When Hg$_2$PbSSe$_2$ (No. 36) is calculated with mBEEF, the electron effective mass is 2.02 electron masses.
We ran WC on AlFe$_2$Ti (No. 123) ((100)-plane biaxial strain: -1.5%) and found that its density of states within about 0.2 eV of the Fermi level is 1.231 states/eV per atom, its mean Fermi velocity is 1.965 10⁵ m/s, its spin polarisation near the Fermi level is -9.47 % and its largest spin moment on one atom is 0.071 μB.
We ran r2SCAN on PS$_2$Sc$_4$Se (No. 10) ((100)-plane biaxial strain: -1%) and found that its lattice constant a is 6.521 Å, its lattice constant b is 3.704 Å, its lattice constant c is 6.488 Å, its density is 3.965 g/cm³, its mean distance to the nearest neighbour is 2.607 Å and its shortest distance from Se to its first shell of neighbours is 2.717 Å.
We ran PET-OMat-S (machine-learned potential) on Ir$_3$Sc$_4$ (No. 166) (ε_[11$\bar{2}$0] = -0.5%, uniaxial) and found that its energy relative to the unstrained cell is 0.147 meV/atom and its uniaxial stress, positive in tension is -0.522 GPa.
We ran r2SCAN on AuIn$_4$Pd$_7$ (No. 187) and found that its density of states within about 0.4 eV of the Fermi level is 0.345 states/eV per atom.
When Ta3N5 (Cmcm) (-3% uniaxial strain along [001]) is calculated with r2SCAN, the theoretical smallest direct gap is 1.759 eV.
We ran HSE06 on InMnNNi$_2$ (No. 123) and found that its magnetic moment is 0.7 μB per atom.
We ran GAM on VRu4Ge3 (I4/mmm) (remark: doubtful) and found that its spin polarisation near the Fermi level is 74.26 %.
We ran PET-OMat-S+D3(BJ) (machine-learned potential) on LaGdH2I4 (C2/m) and found that its bulk modulus is 26 GPa.
We ran rVV10 on C$_{28}$H$_{22}$O$_2$S$_4$ (No. 14) (pressure: 1 GPa) (remark: without LO-TO splitting) and found that its highest zone-center phonon is 3169 cm⁻¹.
We ran LDA on ordered Mg$_{0.5}$Cd$_{0.5}$Se (No. 156) and found that its energy relative to the P-6m2 structure is -73.53 meV/atom.
We ran LDA on Ge$_2$PbSeTe$_2$ (No. 139) (remark: doubtful: the gap is so narrow that the bands may be crossed or inverted) and found that its theoretical smallest direct gap is 0.238 eV.
When OSSb (No. 139) is calculated with SevenNet-0 (machine-learned potential), the volume is 18 Å³ per atom.
When ordered Ca$_2$Zn$_{0.5}$Cd$_{0.5}$ (No. 129) is calculated with PBEsol, the density is 3.110 g/cm³, the mean distance to the nearest neighbour is 3.193 Å, the lattice constant a is 3.723 Å, the lattice constant c is 26.05 Å and the mean distance from the Ca site to its first shell of neighbours is 3.518 Å.
When BiPbRb (No. 186) is calculated with Hartree-Fock, the theoretical band gap is 3.1 eV.
When ordered Rh$_5$Sn$_{0.5}$Ge$_{2.5}$ (No. 6) ((001)-plane biaxial strain: -1.5%) is calculated with PET-OMat-S (machine-learned potential), the volume is 15 Å³ per atom.